DFT results

Gd7CoI12 [P1] / r²SCAN+rVV10 / Gd-projected mean phonon frequency 97 1/cm / Co-projected mean phonon frequency 210 1/cm / I-projected mean phonon frequency 78 1/cm
MnS2O6F2 [P-3] / r²SCAN+U+rVV10 / Mn-projected mean phonon frequency 187 1/cm / S-projected mean phonon frequency 690 1/cm / O-projected mean phonon frequency 516 1/cm / F-projected mean phonon frequency 356 1/cm
Cu2(PO4)F [C2/c] / r²SCAN / Cu-projected mean phonon frequency 186 1/cm / P-projected mean phonon frequency 635 1/cm / O-projected mean phonon frequency 517 1/cm / F-projected mean phonon frequency 271 1/cm
FeTh2Se5 [C2/c] / r²SCAN / Fe-projected mean phonon frequency 122 1/cm / Th-projected mean phonon frequency 89 1/cm / Se-projected mean phonon frequency 139 1/cm